| crystal | case | method | remark | log10(k/s⁻¹) from the adsorbed state at 250 °C |
|---|---|---|---|---|
| a-HfO2 (6.7 OH/nm²) | reaction HfCl4 → HfCl3* + Cl* at a full inhibitor layer of butyl(dimethylamino)dimethylsilane (bound by SiMe2(nBu)(NMe2) + H* → SiC6H15* + C2H7N; 2.5 per nm²), less one molecule per cell,, 1.19 nm² surface unit cell, gas-phase pressure of 10 Pa | transition-state theory on optB88-vdW//r2SCAN+rVV10 | not checked against measurements; an unconfirmed saddle; one patch of a glass that a learned potential made; with estimated vibrations | -2.5 |